Tl6TeO12 in R-3 by DFT-r2SCAN -> modulus of rigidity (G) 43 GPa, elastic modulus 117 GPa
Y2Ni2O7 in Fd-3m by DFT-r2SCAN -> modulus of rigidity (G) 116 GPa, elastic modulus 294 GPa
HfB in I41/amd by DFT-r2SCAN -> modulus of rigidity (G) 166 GPa, elastic modulus 392 GPa
LiGe in I41/amd by DFT-r2SCAN -> modulus of rigidity (G) 32 GPa, elastic modulus 80 GPa